Al3GaIn3Sb7 in R3m; DFT-PBEsol; energy of formation: -0.08 eV/atom